According to PBEsol, the point defect v_{Mg}^0 in magnesium vanadium rhodium boride Mg2VRh5B2 in P4/mbm (40-atom simulation cell, with respect to the elemental phases) has a formation energy E_f of 2.9 eV.
At the BEEF-vdW level, a neutral Ni vacancy in Co2NiAl3 in P3m1 (54-atom cell, from the pure elements) (remark: doubtful: it includes the strain energy of another functional's geometry) shows a formation energy E_f of 1.5 eV.